Computed values

crystal  space group  system  functional  smallest eigenvalue of the plasma frequency tensor [eV]  principal plasma energy ratio ħω_p,mid/ħω_p,max  R at 633 nm [%]  plasmonic figure of merit −ε′/ε″ at 633 nm  perceptual lightness L*  CIELAB red–green component
PrNdSb4  C2/m, monoclinic  wavelength: 633, thickness: 10  DFT-r2SCAN  1.11  0.76  48  0.00  71  4